Compound & System & Theory & Remark & Result \\
\hline
amorphous SiO$_{2}$ surface bearing 4.1 OH per square nanometre & etch step (*O)SiF3 + HF(g) + HF(g) → *OH + HF(g) + SiF4(g) (HF breaking the last Si-O back bond, with a second HF as the proton's relay; once the site has reacted with 2 HF), Si site with initial d(Si–F) = 1.57, 1.57, 1.57 Å and d(Si–O) = 1.59 Å, 1.45 nm² supercell & transition-state theory on r2SCAN+rVV10 & this method missed its lab check on barriers; a higher saddle may lie on the way; a lower path may exist; one patch of a glass that a learned potential made; one site of one small amorphous model; the surface is metastable, as it has a lower form & log10 of the rate constant of crossing the barrier in s⁻¹ (from the adsorbed state, 25 °C) -8.3; log10 of the rate constant of crossing the barrier in s⁻¹ (from the adsorbed state, 250 °C) 0.2; log10 of the rate constant of crossing the barrier in s⁻¹ (from the adsorbed state, 600 °C) 4.7 \\
otherwise clean Si(001)-2×1 & reaction SiH3* → SiH2* + H* (decomposition of an adsorbed fragment; the group's H moves to a surface Si atom that is three or more bonds from its site, and its Si atom bonds to a surface Ge atom that is bonded to its site) at the two atoms of one dimer (Si-SiH3 and Ge-H), 2.36 nm² cell & transition-state theory on RPBE//r2SCAN+rVV10 & r2SCAN+rVV10 missed its lab check on barriers; a bare dimer is flat rather than buckled in some state; a lower path may exist; a spin crossing wasn't calculated; a structure isn't fully relaxed; its electronic state is in doubt & log10 of the rate constant of crossing the barrier in s⁻¹ (400 °C) 4.6; log10 of the rate constant of crossing the barrier in s⁻¹ (600 °C) 6.4; log10 of the rate constant of crossing the barrier in s⁻¹ (800 °C) 7.5; log10 of the rate constant of crossing the barrier in s⁻¹ (1000 °C) 8.3 \\
silicon (110) passivated with hydrogen except at the sites involved & reaction Si2Cl6(g) → Si2Cl5* + Cl* (dissociative adsorption) at two bonded surface atoms (bare Si and bare Si), simulation cell of area 1.25 nm² & transition-state theory on rev-vdW-DF2//r2SCAN+rVV10 & r2SCAN+rVV10 missed its lab check on barriers & log10 of the rate constant of crossing the barrier in s⁻¹ (from the adsorbed state, 800 °C) 10.7; log10 of the rate constant of crossing the barrier in s⁻¹ (from the adsorbed state, 1000 °C) 10.9 \\